Calculated properties

Crystal & Case & Method & Remark & Total moment μ_tot per dopant [Bohr magnetons] & C magnetic moment [Bohr magnetons] & Magnetic moment μNN on the neighbors of C [Bohr magnetons] \\
\hline
carbon-doped cubic BN (space group F-43m), 3.12% B-site substitution, 2.7×10²¹ cm⁻³ & ordered neutral dopants, r2SCAN lattice parameters of the pristine host, site symmetry 3m, spin-orbit coupling neglected & DFT-r2SCAN & not checked against measurements & 1 & 0.45 & 0.12 \\